formula	case	method	shortest Si-N distance to the leaving ligand in the reactant [Å]	largest Si-N separation between the centre and the leaving ligand in the reactant [Å]	total bond order to the leaving ligand (Wiberg-Mayer analysis)	k_rel (relaxed force constant) of the bond undergoing dissociation [N/m]	net charge on the dissociating ligand in the undissociated reactant from Bader analysis [e]	ΔE_elec for dissociation into unrelaxed fragments [kJ mol⁻¹]
gas-phase reaction Si(OMe)3(iPr-amd) → Si(OMe)3 + iPr-amd	iPr-amd: N,N'-diisopropylacetamidinato	PBE0-D3(BJ)	1.758	2.597	0.83	342	-0.76	470
the gas-phase reaction SiMe3(iPr-amd) → SiMe3 + iPr-amd	iPr-amd: N,N'-diisopropylacetamidinato	PBE0-D3(BJ)	1.792	2.658	0.83	299	-0.78	431